DFT results

| Formula | Space group | Method | Result |
|---|---|---|---|
| BeF2 | Cmcm | HSE06 | calculated direct band gap 10.17 eV |
| LiMg2Al9Sb8Te4 | I222 | HSE06 | calculated direct band gap 1.85 eV; calculated band gap in the presence of spin-orbit coupling 1.65 eV |
| K8Zn4Ge4O17 | P2_1 | HSE06 | calculated direct band gap 4.56 eV; calculated band gap in the presence of spin-orbit coupling 4.55 eV |
| AlLi5F8 | P6_3mc | HSE06 | calculated direct band gap 10.30 eV |
| HfRb2O3 | Cmcm | HSE06 | calculated direct band gap 5.08 eV; calculated band gap in the presence of spin-orbit coupling 5.04 eV |
| V2BiTe3I | P3m1 | HSE06 | calculated direct band gap 1.76 eV |
| BeZnCd2Se4 | I-4 | HSE06 | calculated direct band gap 2.32 eV; calculated band gap in the presence of spin-orbit coupling 2.19 eV |
| SbAsTe3 | C2/m | HSE06 | calculated direct band gap 0.64 eV |